DFT results

With DFT-r2SCAN, we obtain for a Ga atom (bonded to 5 O; 2.70 Å from the defect) at interstitial H (charge -1; as a hydroxyl; nearest metals Ga at 2.4 Å, Ga at 2.5 Å, Ga at 2.7 Å, Ga at 2.9 Å and Ga at 3.2 Å) in amorphous Ga₂O₃ (remark: such values missed their lab check; a learned potential made the glass; metals trap two of the electrons; includes a lasting rearrangement of the glass) a C_Q (e²qQ/h) of ⁷¹Ga of 19.1 MHz and an electric field gradient asymmetry parameter of 0.24.
With DFT-r2SCAN, we obtain for a Ga atom (neighbours O at 1.84, 1.85 and 1.93 Å; H at 1.71 Å; nearest metal Ga at 2.86 Å; 1.71 Å from the defect) at an O vacancy holding two H (charge +2; as one H on metal and a hydroxyl; the missing O was bonded to 2 Ga and 1 Zn; nearest metals Ga at 1.9 Å, Ga at 1.9 Å, Ga at 3.5 Å, Zn at 3.8 Å and Ga at 3.8 Å) in a-Ga-Zn-O (cation ratio Ga:Zn = 1:1) (remark: such values missed their lab check; a learned potential made the glass; includes a lasting rearrangement of the glass) a C_Q (e²qQ/h) of ⁷¹Ga of -21.5 MHz and an electric field gradient asymmetry parameter of 0.61.
Calculations on a Ga atom (neighbours O at 1.90, 1.92, 1.93, 1.97 and 2.00 Å; nearest metal Zn at 2.96 Å; 3.78 Å from the defect) at an O vacancy (charge +2; the missing O was bonded to 2 Ga and 1 Zn; nearest metals Zn at 1.7 Å, Ga at 2.2 Å, Ga at 2.6 Å, Ga at 3.1 Å and Zn at 3.1 Å) in a-Ga-Zn-O (cation ratio Ga:Zn = 2:1) with LAK on r²SCAN geometries (remark: such values missed their lab check; a learned potential made the glass; includes a lasting rearrangement of the glass) yield a C_Q (e²qQ/h) of ⁷¹Ga of 17.3 MHz and an electric field gradient asymmetry parameter of 0.81.
Calculations on a Ga atom (bonded to 4 O at 1.86 to 1.90 Å) in amorphous phase of In-Ga-Zn-O with 1:4:1 cation stoichiometry (pristine, quenched model 5) with DFT-r2SCAN (remark: such values missed their lab check; a learned potential made the glass; the sign means little, as η is near 1) yield a C_Q (e²qQ/h) of ⁷¹Ga of 17.6 MHz and an electric field gradient asymmetry parameter of 0.91.
Calculations on a Ga atom (bonded to 5 O; 2.76 Å from the defect) (the higher in coupling of 2 such) at interstitial H (charge -1; as a hydroxyl; nearest metals Ga at 2.6 Å, Ga at 2.6 Å, Ga at 2.8 Å, Ga at 2.8 Å and In at 3.0 Å) in a-In-Ga-O (cation ratio In:Ga = 1:5) with DFT-r2SCAN (remark: such values missed their lab check; a learned potential made the glass; the structure isn't a minimum in HSE06; metals trap two of the electrons, and in HSE06 such forms are almost never as stable as charge +1; includes a lasting rearrangement of the glass) yield a C_Q (e²qQ/h) of ⁷¹Ga of 9.2 MHz and an electric field gradient asymmetry parameter of 0.86.
With DFT-r2SCAN, we obtain for a Ga atom (neighbours O at 1.82, 1.90 and 1.93 Å; H at 1.54 Å; nearest metal Zn at 3.05 Å; 1.54 Å from the defect) at an O vacancy with one H 2.8 Å away (charge -1; as H on metal; the missing O was bonded to 3 Ga; the metals nearest to the vacant site are Ga at 1.5 Å, Ga at 1.6 Å, Ga at 2.3 Å, Ga at 2.9 Å and Ga at 3.1 Å) in a-Ga-Zn-O (cation ratio Ga:Zn = 5:1) (remark: such values missed their lab check; a learned potential made the glass; metals trap two of the electrons) a C_Q (e²qQ/h) of ⁷¹Ga of -24.0 MHz and an electric field gradient asymmetry parameter of 0.68.
Calculations on a Ga atom (bonded to 4 O; 3.84 Å from the defect) at an O vacancy holding one H (charge +1; as H on metal; the missing O was bonded to 1 In and 2 Ga; nearest metals Ga at 1.8 Å, Ga at 1.9 Å, In at 2.1 Å, Ga at 3.0 Å and Ga at 3.3 Å) in a-In-Ga-O (cation ratio In:Ga = 1:2) with HSE06 on r²SCAN geometries (remark: such values missed their lab check; a learned potential made the glass) yield a C_Q (e²qQ/h) of ⁷¹Ga of -18.1 MHz.
With DFT-r2SCAN, we obtain for a Ga atom (bonded to 4 O at 1.83 to 1.93 Å) (the higher in coupling of 2 such) in amorphous phase of In-Ga-Zn-O with 2:3:1 cation stoichiometry (pristine, quenched model 4) (remark: such values missed their lab check; a learned potential made the glass) a C_Q (e²qQ/h) of ⁷¹Ga of 17.0 MHz and an electric field gradient asymmetry parameter of 0.60.